Simulation summary

Compound & Space group & Case & Functional & Remark & Result \\
\hline
T′-La438 & - & Ru_Ni (site 1 of 2), 1 in 6 & DFT-r2SCAN & - & lattice constant a 3.992 Å; lattice constant c 26.06 Å; mean distance from the doped site to its 4 nearest neighbours 2.025 Å; change in volume per atom 2.127 % \\
rhombohedral Ni2O6PdRh & #146 & - & PET-OMat-S (machine-learned potential) & - & volume 10.5 Å³/atom \\
monoclinic B2Ba2MnO6 & #12 & (100)-oriented surface, 12.5 Å film & DFT-HSE06 & not the ground state & mean distance to the nearest neighbour 1.697 Å; distance between the film's outermost nuclei 12.19 Å; shortest distance between two atoms 1.344 Å \\
tetragonal Ir3V2Zn & #123 & Au_Zn, 1 in 4 & rev-vdW-DF2 & - & density of states within about 0.4 eV of the Fermi level 0.904 states/eV per atom \\
orthorhombic Mg3O4Zn & #44 & neutral Mg_Zn, 32-atom cell & EV93 & - & theoretical widest gap near the Fermi level 3.187 eV; theoretical gap between filled and empty levels 3.187 eV \\
rhombohedral Ni3C (nickel carbide) & #167 & Ta_Ni, 16.7% Ta & DFT-HSE06 & - & density of states within about 0.4 eV of the Fermi level 0.321 states/eV per atom \\
orthorhombic GeSi3 & #59 & (001)-oriented surface, 21.9 Å film, hydrogen-capped & SCAN & - & electron affinity 3.86 eV \\
rhombohedral Al3Ga3InN7 & #160 & neutral V_Ga (site 1 of 3), 42-atom cell & r²SCAN+rVV10 & - & net spin moment of the cell 3 μB; largest spin moment on one atom 0.607 μB \\